Calculated properties

[perturbation theory (r²SCAN)] Cd₂Te₃O₈ (C2/c, monoclinic), temperature: 900, bands: hse06, carriers: electrons, doping: 19: high-frequency dielectric constant used as input to AMSET = 3.7
[r²SCAN] NaSc3O3N (Pm-3m): minimum plasma energy over polarizations = 4.31 eV, ωp,mid/ωp,max (principal values) = 1, solar-weighted absorptance of a planar surface = 49 %, visible light transmittance of a film 10 nm thick = 94 %, −Re(ε)/Im(ε) at a wavelength of 633 nm = 1.24, optical reflectance for 633 nm light = 52 %
[r²SCAN] HfSnO₄ (hafnium tin oxide) (Cmmm, orthorhombic), temperature: 300, grain: 1000: κph ∥ c (300 K, BTE, r2SCAN) = 46.34 W/(m·K)
[Boltzmann equation in r²SCAN+U+rVV10] Zr₂TiCl₆ (zirconium titanium chloride) (P6₃/m, hexagonal), temperature: 300, grain: 20 (remark: without scattering by spins): orientation-averaged phonon thermal conductivity at T = 300 K from r²SCAN+U Boltzmann transport calculations = 11.34 W/(m·K), lowest directional κL at 300 K (r2SCAN+U, phonon BTE) = 1.32 W/(m·K), κL,max/κL,min at 300 K from the r²SCAN+U phonon BTE = 12.38, orientationally averaged lattice contribution to the thermal conductivity for a crystallite size of 20 nm at 300 K (vdW-corrected r2SCAN+U) = 3.4 W/(m·K)